Y3Pt2Ni in P4/mmm, (101) surface, 13.0 Å film by r²SCAN -> density of states within about 0.2 eV of the Fermi energy 0.662 states/eV per atom
rhombohedral Ba₂Pt in R3̄m, no. 166 by HSE -> density of states within about 0.2 eV of the Fermi energy 0.449 states/eV per atom, avg. Fermi velocity vF 4.953 10⁵ m/s
W₂RuNi, (100)-oriented film, ~8 Å thick ({110} of the parent tetragonal lattice), outermost Ni replaced by Ir by GGA-PBEsol -> density of states within about 0.2 eV of the Fermi energy 1.024 states/eV per atom
Zr4N5 in I4/m, (100) surface, 14.4 Å film by DFT-LDA -> density of states within about 0.2 eV of the Fermi energy 0.179 states/eV per atom
tetragonal Pt₅PdCu₄ in P4/mmm, no. 123, (110) slab, 7.7-Å-thick slab by optB88-vdW (remark: doubtful) -> density of states within about 0.2 eV of the Fermi energy 1.086 states/eV per atom
rhombohedral Hf₂InC (hafnium indium carbide) in R3m, no. 160, (112̄0) slab, 8.2-Å-thick slab by GGA-PBEsol -> density of states within about 0.2 eV of the Fermi energy 0.666 states/eV per atom
L21 TiRu₂Ge, (110) slab, 4.3-Å-thick slab by r²SCAN -> density of states within about 0.2 eV of the Fermi energy 0.624 states/eV per atom
trigonal Pt₂NiCu₉ in P3̄m1, no. 164, (0001) slab, 12.5-Å-thick slab by DFT-LDA -> density of states within about 0.2 eV of the Fermi energy 0.434 states/eV per atom
tetragonal SrMg₄ in I4/m, no. 87 by HISS -> density of states within about 0.2 eV of the Fermi energy 0.391 states/eV per atom
Au3Ag8 in C2/m, (100) surface, 8.7 Å film by HISS (remark: doubtful) -> density of states within about 0.2 eV of the Fermi energy 0.223 states/eV per atom
rhombohedral ScCu₄P₂ in R3̄m, no. 166, (112̄0) slab, 9.8-Å-thick slab by DFT-LDA -> density of states within about 0.2 eV of the Fermi energy 0.302 states/eV per atom
CrMoAs2 in Pmc21, (010) surface, 18.7 Å film by DFT-LDA -> density of states within about 0.2 eV of the Fermi energy 0.965 states/eV per atom
orthorhombic YSc₄Hf in Amm2, no. 38 by r²SCAN -> density of states within about 0.2 eV of the Fermi energy 1.509 states/eV per atom
TaPt2S3Se3 in Cm, sheet, 1 layer by SCAN+rVV10 -> density of states within about 0.2 eV of the Fermi energy 0.339 states/eV per atom
orthorhombic MnFe₄Ni in Amm2, no. 38, (010) slab, 7.1-Å-thick slab by r²SCAN -> density of states within about 0.2 eV of the Fermi energy 0.668 states/eV per atom, spin polarization near EF -54.75 %, maximum local spin moment 4.143 μ_B
ScAgGe in P-6m2, (11-20) surface, 8.6 Å film by HSE -> density of states within about 0.2 eV of the Fermi energy 0.384 states/eV per atom
tetragonal CsF₂ in I4/mmm, no. 139, (001) slab, 7.1-Å-thick slab by HSE -> density of states within about 0.2 eV of the Fermi energy 1.764 states/eV per atom
tetragonal Ti₂IrGe₂ in P4/mnc, no. 128, (100) slab, 12.8-Å-thick slab by GGA-PBEsol -> density of states within about 0.2 eV of the Fermi energy 0.641 states/eV per atom
tetragonal RhCo₂Ni in P4mm, no. 99, (110) slab, 3.6-Å-thick slab by GGA-PBEsol -> density of states within about 0.2 eV of the Fermi energy 1.556 states/eV per atom, spin polarization near EF -47.54 %, maximum local spin moment 1.900 μ_B
tetragonal V₇Ru in I4/mmm, no. 139, (100) slab, 6.3-Å-thick slab by r2SCAN+SOC -> density of states within about 0.2 eV of the Fermi energy 1.298 states/eV per atom
HfFeB4 in Cmmm, (110) surface, 11.1 Å film by r²SCAN -> density of states within about 0.2 eV of the Fermi energy 0.430 states/eV per atom
Co6PdNi in P3m1 by r²SCAN -> density of states within about 0.2 eV of the Fermi energy 0.790 states/eV per atom, spin polarization near EF -65.33 %, maximum local spin moment 2.037 μ_B
tetragonal Rh₄Ni in I4/mmm, no. 139 by r²SCAN -> density of states within about 0.2 eV of the Fermi energy 1.389 states/eV per atom
tetragonal Hf₂Au₃ in I4/mmm, no. 139, (110) slab, 7.3-Å-thick slab by r²SCAN -> density of states within about 0.2 eV of the Fermi energy 0.770 states/eV per atom